Relaxed structures from a DFT study of these cases:
- an O vacancy with added S near the interface of amorphous HfO2 on amorphous SiO2
- an O vacancy near the interface of amorphous HfO2 on amorphous SiO2

They can include metastable forms and reference structures, such as a clean host or a free molecule. Learned potentials proposed many of the starting structures, and made any amorphous part.

A periodic cell (Hf40O150Si35), relaxed in r2SCAN:
225
Lattice="11 0 0 0 11 0 0 0 24.3671" pbc="T T T"
Si 8.131 2.258 0.176
O 7.045 3.507 0.178
Hf 8.089 7.306 0.156
Hf 3.211 10.685 0.231
O 1.223 3.221 0.501
O 0.891 8.542 0.546
Hf 4.473 7.572 0.691
O 7.196 1.063 0.848
O 9.451 2.741 0.999
Hf 10.648 4.626 1.04
O 8.82 5.683 1.215
O 6.357 8.053 1.249
Hf 10.804 10.126 1.306
O 1.527 0.214 1.38
O 9.123 8.628 1.443
Hf 7.43 10 1.543
O 3.955 0.795 1.824
O 3.386 9.166 1.872
O 9.262 0.157 2.115
Hf 2.282 2.151 2.064
O 4.287 3.266 2.192
O 0.601 6.057 2.207
O 3.619 6.633 2.259
Hf 5.759 1.874 2.357
O 7.507 2.852 2.81
O 5.889 10.661 2.818
Hf 7.841 4.895 2.925
Hf 2 7.738 2.949
O 0.321 8.949 3.048
O 0.401 1.854 3.13
O 1.981 3.914 3.052
O 9.889 4.154 3.113
Hf 9.346 1.925 3.211
Hf 3.903 4.882 3.408
O 5.904 5.338 3.373
O 7.806 9.273 3.419
Hf 3.808 10.5 3.508
Hf 9.486 8.225 3.712
O 8.138 6.691 3.849
O 2.735 1.184 4.04
Hf 0.464 5.079 4.068
O 5.511 1.665 4.268
O 2.246 6.158 4.418
O 2.958 8.805 4.392
O 8.286 0.637 4.491
O 10.627 6.767 4.83
Hf 6.753 10.216 4.817
O 7.764 4.466 4.944
Hf 1.046 2.037 5.102
O 3.865 3.816 5.157
O 9.914 2.326 5.311
O 6.114 8.298 5.278
O 4.755 10.472 5.288
Hf 6.617 6.272 5.355
O 1.193 4.015 5.6
O 4.549 6.312 5.571
O 9.49 9.005 5.567
O 0.326 0.188 5.658
Hf 4.383 1.928 5.868
Hf 9.322 0.444 6.244
Hf 4.246 8.38 6.196
Hf 2.786 5.299 6.395
O 2.408 1.645 6.583
Hf 8.227 3.687 6.686
Hf 10.03 7.261 6.702
O 7.416 10.647 6.707
O 6.126 2.637 6.911
O 9.693 5.066 6.859
O 7.967 7.137 6.862
O 3.015 9.762 7.057
O 6.624 5.077 7.159
Hf 1.183 10.341 7.24
O 0.64 8.384 7.37
O 8.586 1.837 7.567
O 1.043 5.814 7.594
O 3.303 6.925 7.621
O 4.671 0.848 7.672
O 3.506 3.901 7.714
O 5.094 8.704 7.995
O 10.273 10.674 8.007
Hf 6.706 0.845 8.183
O 0.486 3.029 8.17
Hf 2.284 2.384 8.625
Hf 5.374 3.752 8.6
Hf 10.611 4.691 8.747
Hf 7.597 6.24 8.654
O 1.97 0.365 8.885
O 8.45 4.248 8.862
O 9.599 6.787 8.91
Hf 1.678 7.306 8.95
Hf 3.918 10.388 8.948
O 5.664 5.546 9.417
O 6.679 2.467 9.491
O 3.004 8.724 9.535
O 5.875 10.584 9.54
Hf 4.72 7.426 9.579
O 8.249 0.265 9.687
O 6.835 7.774 9.721
O 4.127 2.564 9.752
O 0.384 8.738 9.992
Hf 10.152 10.432 9.963
Hf 8.58 2.377 10.209
O 0.622 5.914 10.185
O 3.106 6.365 10.349
O 1.788 2.904 10.537
O 10.125 3.679 10.578
Hf 7.044 9.565 10.831
Hf 10.217 7.311 10.898
O 9.033 9.052 10.902
O 10.354 1.108 10.974
O 3.776 0.021 11.152
O 4.916 8.697 11.252
O 8.572 6.385 11.638
Hf 3.744 2.252 11.709
Hf 0.35 2.666 11.823
O 7.965 2.391 12.045
Hf 2.26 5.603 12.015
O 3.467 4.104 12.237
Si 4.007 9.764 12.155
O 7.113 10.928 12.217
O 0.565 7.057 12.445
O 2.015 1.528 12.651
O 5.433 1.947 12.692
O 7.054 8.234 12.811
Si 6.943 1.401 12.86
O 2.609 9.348 12.893
O 0.714 4.375 12.975
Si 8.138 7.002 13.059
O 5.017 9.951 13.441
O 3.152 6.577 13.485
O 9.457 7.723 13.704
O 0.076 2.327 14.008
Si 10.994 7.215 13.973
Si 6.104 8.903 14.026
O 7.533 5.922 14.076
Si 1.391 1.379 14.152
O 7.408 1.241 14.425
Si 1.892 9.504 14.354
O 0.99 10.847 14.372
O 9.306 4.047 14.548
Si 10.95 4.204 14.517
O 5.339 7.623 14.62
Si 4.191 6.467 14.696
O 0.853 8.342 14.708
O 4.817 4.964 14.788
O 0.058 5.865 14.79
O 7.144 9.647 15.016
O 2.559 1.877 15.115
Si 8.142 4.937 15.22
Si 7.667 0.112 15.541
O 2.972 9.593 15.548
O 6.971 4.01 15.845
O 0.542 3.839 16.007
Si 5.369 4.07 16.03
O 9.209 0.092 16.086
O 4.8 2.56 16.137
O 3.499 6.698 16.156
O 8.692 5.888 16.419
Si 3.346 1.991 16.519
O 6.835 0.405 16.901
O 0.356 1.377 16.962
Si 3.415 9.984 17.041
O 4.965 9.643 17.241
O 3.341 0.573 17.263
Si 0.872 2.914 17.268
Si 9.964 0.658 17.407
O 4.822 4.764 17.404
O 2.474 2.955 17.48
Si 4.285 6.287 17.511
O 5.641 7.142 17.655
Si 6.217 10.357 17.943
Si 8.95 5.832 18.001
O 9.097 1.793 18.198
O 2.607 9.186 18.183
O 10.37 6.507 18.388
O 7.175 9.114 18.375
O 8.755 4.328 18.53
O 10.242 10.511 18.523
O 0.169 3.358 18.659
O 3.312 6.634 18.747
Si 6.655 7.634 18.79
O 7.898 6.662 18.871
Si 9.616 3.084 19.035
O 5.896 0.163 19.308
Si 2.673 8.023 19.304
Si 10.682 7.232 19.8
O 1.187 7.758 19.775
Si 9.788 10.147 20.042
O 9.776 8.537 20.149
O 5.965 7.555 20.248
O 8.327 10.737 20.386
Si 6.861 0.368 20.585
O 9.44 2.866 20.631
O 3.563 8.471 20.605
O 6.988 1.95 20.88
O 10.478 6.13 20.983
O 10.805 10.816 21.131
Si 4.733 7.557 21.28
Si 8.174 2.761 21.624
O 4.086 6.104 21.603
O 6.148 10.643 21.837
O 7.655 4.226 22.082
O 0.994 7.469 22.528
Si 0.325 0.23 22.599
O 0.882 1.772 22.582
Si 10.645 6.51 22.55
O 5.403 8.223 22.642
O 2.563 3.993 22.674
Si 3.836 5.032 22.823
O 5.139 4.066 22.858
O 1.646 10.21 22.933
O 8.54 1.957 22.997
O 9.376 7.343 23.062
Si 6.115 9.649 23.082
Si 6.621 4.508 23.309
Si 1.917 2.704 23.445
Si 1.592 8.592 23.473
O 10.845 5.261 23.559
O 6.684 6.025 23.806
O 3.175 8.598 23.785
O 7.54 9.37 23.805
O 10.372 10.85 23.828
O 3.029 1.67 24.033
O 3.792 5.929 24.151
O 5.176 10.246 24.266
